Computed values

- orthorhombic Ag2TeS (space group Cmc2_1), neutral missing silver atom (next to 3 Ag, 1 S and 2 Te), 32-atom cell: r²SCAN+D4 electronic DOS in a window of about ±0.4 eV centered on the Fermi energy 0.135 states/eV per atom